Computed values

[DFT (r2SCAN)] SrSbF5 [Pbcm]: n-type DOS effective mass = 0.75 mₑ, conduction band effective density of states Nc at 300 K = 1.6e+19 cm^-3, energy difference between the first and second conduction bands = 0.05 eV, mh* = 3.7 mₑ, DOS effective mass m*_DOS (holes) = 3.8 mₑ, effective density of states in the valence band at 300 K = 1.9e+20 cm^-3
[DFT (r2SCAN)] SiO2 [C2/c]: n-type DOS effective mass = 0.62 mₑ, conduction band effective density of states Nc at 300 K = 1.2e+19 cm^-3, energy difference between the first and second conduction bands = 2.89 eV, mh* = 6.4 mₑ, DOS effective mass m*_DOS (holes) = 14 mₑ, effective density of states in the valence band at 300 K = 1.3e+21 cm^-3
[r²SCAN+rVV10] orthorhombic As2Ba5O2 [Ima2, #46]: n-type DOS effective mass = 0.34 mₑ, conduction band effective density of states Nc at 300 K = 5.1e+18 cm^-3, energy difference between the first and second conduction bands = 0.16 eV, mh* = 1.2 mₑ, DOS effective mass m*_DOS (holes) = 3.5 mₑ, effective density of states in the valence band at 300 K = 1.7e+20 cm^-3
[r²SCAN+rVV10] monoclinic C32Cl16CuN8 [C2/m, #12]: n-type DOS effective mass = 3.5 mₑ, conduction band effective density of states Nc at 300 K = 1.7e+20 cm^-3, gap to the next-higher conduction band in the same spin channel = 0.17 eV, E_CBM(opposite spin) − E_CBM = 0.02 eV, mh* = 4.1 mₑ, DOS effective mass m*_DOS (holes) = 3.6 mₑ
[r²SCAN+rVV10] RbKSiSe3 [C2/m]: n-type DOS effective mass = 1.0 mₑ, conduction band effective density of states Nc at 300 K = 2.6e+19 cm^-3, energy difference between the first and second conduction bands = 0.89 eV, mh* = 1.8 mₑ, DOS effective mass m*_DOS (holes) = 1.7 mₑ, effective density of states in the valence band at 300 K = 5.5e+19 cm^-3
[DFT (r2SCAN)] LiCoUS3 [P21/m]: n-type DOS effective mass = 9.3 mₑ, conduction band effective density of states Nc at 300 K = 7.1e+20 cm^-3, gap to the next-higher conduction band in the same spin channel = 0.20 eV, mh* = 5.7 mₑ, DOS effective mass m*_DOS (holes) = 6.3 mₑ, effective density of states in the valence band at 300 K = 4e+20 cm^-3
[r²SCAN+rVV10] monoclinic C12H12N2O2 [C2/c, #15]: n-type DOS effective mass = 11 mₑ, conduction band effective density of states Nc at 300 K = 9e+20 cm^-3, energy difference between the first and second conduction bands = 0.00 eV, mh* = 8.7 mₑ, DOS effective mass m*_DOS (holes) = 12 mₑ, effective density of states in the valence band at 300 K = 1e+21 cm^-3
[DFT (r2SCAN)] Ba2LuBiO6 [R-3]: n-type DOS effective mass = 0.37 mₑ, conduction band effective density of states Nc at 300 K = 5.7e+18 cm^-3, energy difference between the first and second conduction bands = 3.14 eV, mh* = 1.3 mₑ, DOS effective mass m*_DOS (holes) = 5.1 mₑ, effective density of states in the valence band at 300 K = 2.9e+20 cm^-3
[r²SCAN+rVV10] rhombohedral ClOTm [R-3m, #166]: n-type DOS effective mass = 4.0 mₑ, conduction band effective density of states Nc at 300 K = 2e+20 cm^-3, energy difference between the first and second conduction bands = 1.64 eV, mh* = 2.5 mₑ, DOS effective mass m*_DOS (holes) = 4.7 mₑ, effective density of states in the valence band at 300 K = 2.5e+20 cm^-3
[r²SCAN+U] tetragonal CoGeNiO4 [P4122, #91]: n-type DOS effective mass = 0.37 mₑ, conduction band effective density of states Nc at 300 K = 5.6e+18 cm^-3, gap to the next-higher conduction band in the same spin channel = 0.75 eV, mh* = 2.9 mₑ, DOS effective mass m*_DOS (holes) = 2.8 mₑ, effective density of states in the valence band at 300 K = 1.2e+20 cm^-3
[r²SCAN+rVV10] monoclinic Cl6GeSnTl2 [Cm, #8]: n-type DOS effective mass = 1.3 mₑ, conduction band effective density of states Nc at 300 K = 3.9e+19 cm^-3, energy difference between the first and second conduction bands = 0.32 eV, mh* = 1.3 mₑ, DOS effective mass m*_DOS (holes) = 2.5 mₑ, effective density of states in the valence band at 300 K = 9.9e+19 cm^-3
[r²SCAN+rVV10] Ba2BiScS5 [Cmc21]: n-type DOS effective mass = 2.4 mₑ, conduction band effective density of states Nc at 300 K = 9.5e+19 cm^-3, energy difference between the first and second conduction bands = 0.18 eV, mh* = 0.74 mₑ, DOS effective mass m*_DOS (holes) = 1.6 mₑ, effective density of states in the valence band at 300 K = 5e+19 cm^-3
[r²SCAN+rVV10] monoclinic Br6KRb3Tl2 [C2/m, #12]: n-type DOS effective mass = 0.59 mₑ, conduction band effective density of states Nc at 300 K = 1.1e+19 cm^-3, energy difference between the first and second conduction bands = 0.95 eV, mh* = 6.7 mₑ, DOS effective mass m*_DOS (holes) = 13 mₑ, effective density of states in the valence band at 300 K = 1.2e+21 cm^-3
[DFT (r2SCAN)] triclinic Ba2O3Pb [P-1, #2]: n-type DOS effective mass = 1.7 mₑ, conduction band effective density of states Nc at 300 K = 5.8e+19 cm^-3, energy difference between the first and second conduction bands = 0.37 eV, mh* = 2.6 mₑ, DOS effective mass m*_DOS (holes) = 4.7 mₑ, effective density of states in the valence band at 300 K = 2.5e+20 cm^-3
[r²SCAN+rVV10] triclinic C11H14N2OS [P-1, #2]: n-type DOS effective mass = 6.6 mₑ, conduction band effective density of states Nc at 300 K = 4.3e+20 cm^-3, energy difference between the first and second conduction bands = 0.00 eV, mh* = 15 mₑ, DOS effective mass m*_DOS (holes) = 11 mₑ, effective density of states in the valence band at 300 K = 8.9e+20 cm^-3
[r²SCAN+U] orthorhombic CoMgO4Pd [Imma, #74]: n-type DOS effective mass = 1.0 mₑ, conduction band effective density of states Nc at 300 K = 2.6e+19 cm^-3, gap to the next-higher conduction band in the same spin channel = 0.00 eV, mh* = 2.2 mₑ, DOS effective mass m*_DOS (holes) = 5.7 mₑ, effective density of states in the valence band at 300 K = 3.4e+20 cm^-3